## Au8VMg2 (C2/m)
r2SCAN meta-GGA results
abs(m_spin) on V (SOC): 2.37 μ_B

## MnHgNa2Cl6 (P2_1/c)
r2SCAN+U results
abs(m_spin) on Mn (SOC): 4.47 μ_B

## CeKTe2 (R-3m)
r2SCAN+rVV10 results
abs(m_spin) on Ce (SOC): 1.03 μ_B

## Rh9FeW2 (P4/mmm)
r2SCAN meta-GGA results
abs(m_spin) on Fe (SOC): 3.51 μ_B

## MgCd2NpO6 (P21/c)
r2SCAN+U results
abs(m_spin) on Np (SOC): 0.97 μ_B
total ms (with SOC): 0.95 μB per formula unit

## PuCaNaBr6 (P-31c)
r2SCAN+U results
abs(m_spin) on Pu (SOC): 4.65 μ_B
total ms (with SOC): 4.86 μB per formula unit

## TiMn4Pt15 (P4/mmm)
r2SCAN meta-GGA results
abs(m_spin) on Mn (SOC): 4.07 μ_B
total ms (with SOC): 18.33 μB per formula unit

## Pu2NiCsSe4 (Cmcm)
r2SCAN+rVV10 results
abs(m_spin) on Ni (SOC): 0.90 μ_B
abs(m_spin) on Pu (SOC): 4.64 μ_B
total ms (with SOC): 8.73 μB per formula unit

## PuInTlCl6 (Pc)
r2SCAN+U results
abs(m_spin) on Pu (SOC): 3.69 μ_B
total ms (with SOC): 3.84 μB per formula unit

## TiU2Tl3Se6 (C2/m)
r2SCAN+rVV10 results
abs(m_spin) on U (SOC): 2.30 μ_B
abs(m_spin) on Ti (SOC): 1.25 μ_B
total ms (with SOC): 6.76 μB per formula unit

## WMnCeKO6 (R3m)
r2SCAN+U results
abs(m_spin) on Ce (SOC): 0.94 μ_B
abs(m_spin) on Mn (SOC): 4.11 μ_B

## WHfMn2O8 (Cmmm)
r2SCAN+U results
abs(m_spin) on Mn (SOC): 3.35 μ_B

## PtMn3Ti4 (Pmmm)
r2SCAN meta-GGA results
abs(m_spin) on Ti (SOC): 0.47 μ_B
total ms (with SOC): 0.84 μB per formula unit

## IrCrF6 (R-3)
r2SCAN+U results
abs(m_spin) on Cr (SOC): 2.43 μ_B
total ms (with SOC): 3.00 μB per formula unit

## UFeGa5 (P4/mmm)
r2SCAN meta-GGA results
abs(m_spin) on U (SOC): 2.07 μ_B
abs(m_spin) on Fe (SOC): 2.26 μ_B

## OsCuLi4O6 (C2)
r2SCAN+U results
abs(m_spin) on Cu (SOC): 0.64 μ_B
abs(m_spin) on Os (SOC): 0.79 μ_B

## iron ditelluride (C2/m)
r2SCAN meta-GGA results
abs(m_spin) on Fe (SOC): 3.10 μ_B

## FePoBr6 (P-1)
r2SCAN+U+rVV10 results
abs(m_spin) on Fe (SOC): 3.65 μ_B

## Pt6Fe5Ta (Cmmm)
r2SCAN meta-GGA results
abs(m_spin) on Ta (SOC): 0.38 μ_B
abs(m_spin) on Pt (SOC): 0.26 μ_B
total ms (with SOC): 16.27 μB per formula unit

## SnEuF7 (P2_1)
r2SCAN meta-GGA results
abs(m_spin) on Eu (SOC): 5.83 μ_B
total ms (with SOC): 5.97 μB per formula unit

## Zn3TaHf4 (P4/mmm)
r2SCAN meta-GGA results
abs(m_spin) on Ta (SOC): 0.23 μ_B

## Cs2NpO10S2 (P2_1/c)
r2SCAN meta-GGA results
abs(m_spin) on Np (SOC): 0.74 μ_B
total ms (with SOC): 0.93 μB per formula unit

## NpY2K3S6 (C2/m)
r2SCAN+rVV10 results
abs(m_spin) on Np (SOC): 3.48 μ_B

## CrBiK2Se4 (P2/m)
r2SCAN+rVV10 results
abs(m_spin) on Cr (SOC): 3.02 μ_B

## MoV2NbTe8 (Pmm2)
r2SCAN+rVV10 results
abs(m_spin) on V (SOC): 1.23 μ_B
abs(m_spin) on Mo (SOC): 0.27 μ_B
total ms (with SOC): 1.51 μB per formula unit

## AmFrI3 (Cmcm)
r2SCAN+rVV10 results
abs(m_spin) on Am (SOC): 6.55 μ_B
total ms (with SOC): 6.87 μB per formula unit

## americium oxybromide (P4/nmm)
r2SCAN meta-GGA results
abs(m_spin) on Am (SOC): 5.24 μ_B
total ms (with SOC): 5.84 μB per formula unit

## Tl3Pt2Gd3 (P-62m)
r2SCAN meta-GGA results
abs(m_spin) on Gd (SOC): 7.05 μ_B

## Cr2VTe6 (C2/m)
r2SCAN+rVV10 results
abs(m_spin) on Cr (SOC): 3.00 μ_B
abs(m_spin) on V (SOC): 1.50 μ_B
abs(m_spin) on Te (SOC): 0.16 μ_B

## MoTa4OSe9 (R3m)
r2SCAN+rVV10 results
abs(m_spin) on Ta (SOC): 0.26 μ_B
total ms (with SOC): 1.09 μB per formula unit

## Rb2TlPuCl6 (P21/c)
r2SCAN+U results
abs(m_spin) on Pu (SOC): 4.55 μ_B
total ms (with SOC): 4.85 μB per formula unit

## Pu3BaK4O12 (Im-3m)
r2SCAN meta-GGA results
abs(m_spin) on Pu (SOC): 1.75 μ_B
total ms (with SOC): 5.64 μB per formula unit